the aqueous cleavage of the Si-N bond of Si(OH)-NH at a corner of the cage Si4(NH)6, whose other corners bear H (a cluster model of silicon nitride) by HF with H3O⁺, 3 further explicit waters, etchant at 1 mol/L, its parts already together, direct path with no adduct by ωB97M-V/SMD//B3LYP-D4 (remark: this method missed its lab check; ωB97M-V's Si-N barriers are far below those from measured etch rates) → gas-phase electronic component of the free-energy barrier at 25 °C 10.5 kJ mol⁻¹, implicit solvation term in ΔG‡ (25 °C) -2.4 kJ mol⁻¹, ΔZPE‡ at 25 °C 3.0 kJ mol⁻¹, thermal enthalpy term in the activation free energy at 25 °C 0.6 kJ mol⁻¹, entropy term (-TΔS) of the free energy barrier at 25 °C -0.2 kJ mol⁻¹
SnO2 (P42/mnm) with Cl on 2.08% of the O sites (1.1×10²¹ cm⁻³), periodic array of neutral dopants, at the undoped r2SCAN lattice, site symmetry mm2, no spin-orbit coupling by TASK on r2SCAN geometries (remark: not checked against measurements; another form is close in energy, and other methods may prefer it) → Fermi level relative to the conduction band minimum of the undoped host at the same electron concentration with a jellium background 1.215 eV
HfO2 (polar orthorhombic, No. 29) doped with La and Ta on 12.5% and 12.5% of the cation sites respectively, σ = 0, Hf24La4Ta4O64 SQS (one configuration), monodomain, direction 1 = longest axis, direction 3 = +P defined from the fluorite structure by DFT-PBEsol (remark: not checked against measurements; the polar phase is strongly distorted) → stiffness tensor element c44 69 GPa, stiffness tensor element c55 32 GPa, stiffness tensor element c66 75 GPa
glassy HfSiO4, one Ar atom, single-cell bottleneck in a ring containing 3 hafnium, 2 silicon and 5 oxygen atoms, center-to-nearest-atom distance 2.04 Å in the pristine glass, closest approach 2.58 Å between Ar and O by PBE0-D3(BJ) on r2SCAN+rVV10 geometries (remark: not checked against measurements; a learned potential made the glass) → energy barrier for permeation from the gas phase to the highest saddle point on the most favourable path through the glass 2.36 eV, diffusion activation energy ED (maximum along the most favourable pathway through the glass, measured from the most stable site) 2.31 eV